Simulation summary

When Eu2BiSb2 in Immm is calculated with PBEsol, the longest Eu–neighbour distance in the first coordination sphere is 3.362 Å.